Simulation summary

We ran PBEsol on cubic TaW3 [Fm-3m, cubic] (remark: doubtful: it includes the strain energy of another functional's geometry) and found that its alloy formation energy referenced to the Im-3m phases of tantalum and tungsten is -96.75 meV atom⁻¹.